Computed values

compound; space group; system; theory; remark; result; experiment
rhombohedral elemental antimony (0001) surface; -; 18.4 Å slab; GGA-PBE; doubtful: the k-mesh, or the interpolation on it, may be too coarse; density of states within about 0.2 eV of the Fermi energy 0.104 states/eV per atom; -
NbSnPtSe2S4; -; sheet; PET-MAD-S 1.6 (machine-learned potential); -; E_f -0.61 eV/atom; -
ilmenite-type zinc metatitanate; -; -; GGA-PBEsol; -; cell volume per atom 10.2 Å³/atom; -
Hg2SSe; P3m1; -; Stillinger-Weber (force field); -; cell volume per atom 26.6 Å³/atom; -
SnSiO4; P21; -; MACE-MPA-0 (machine-learned potential); -; cell volume per atom 18.7 Å³/atom; -
silicon(IV) oxide (010) surface; Cc; 4.4 Å slab; BLYP+D3(BJ); -; electron affinity χ 2.38 eV; SiO2 (amorphous): electron affinity 0.9 eV (300 K, approximate)
Al2PbGeI2; P3m1; -; DFT-LDA; -; E_f -0.28 eV/atom; -
NaLi5; P-62m; -; r²SCAN; -; "density of states within about 0.4 eV of the Fermi energy 0.446 states/eV per atom; mixing energy relative to Na and Li in the P63/mmc structure 29.44 meV/atom"; -
Cd2SeTe; Pmn21; (100) surface, 8.9 Å film; PBE0@PBE; -; calculated Eg (direct) 2.940 eV; -
Mg2OsH6; Fm-3m; -; PBEsol0; -; "calculated maximum bandgap in the neighbourhood of the Fermi energy 5.322 eV; calculated occupied-unoccupied gap 5.322 eV"; -
SnBiSbTe4; -; neutral bismuth antisite on the antimony site in a sheet, 28-site supercell, all Δμ = 0 relative to the elemental phases; MACE-MPA-0 (machine-learned potential); -; E_form -0.30 eV; -
SnSi2CGe2; P3m1; gallium on the tin site (4-fold site), 25% Ga substitution; GGA-PBE; doubtful; "total spin magnetic moment of the cell 0.085 μ_B; maximum local spin moment 0.029 μ_B"; -
Sc2CN; P4/mmm; (110) surface, 9.2 Å film; GGA-PBE; -; "avg. NN distance rNN 2.247 Å; slab thickness d between the centres of the outermost atoms 6.969 Å; separation of the closest pair of atoms 2.164 Å"; -
MoN; P63/mmc; neutral N vacancy, 32-atom cell, N-rich; GGA-PBEsol; -; E_form 1.70 eV; -
AuInSe2; R3m; -; PET-OMAD-S (machine-learned potential); -; cell volume per atom 27.2 Å³/atom; -
Rb2Au2IBr5; P1; -; GGA-PBEsol; -; "mh* (harmonic average over directions) 0.224 mₑ; modulus of rigidity (Hill average) 4.95 GPa; Young's modulus (Voigt–Reuss–Hill average) 13.35 GPa; highest Γ-point phonon frequency of the simulation cell 235.5 cm-1; ΔH_mix relative to RbAuI3 (C2/m) and RbAuBr3 (C2/m) -1.116 meV/atom; Poisson's ratio (Hill) 0.349"; -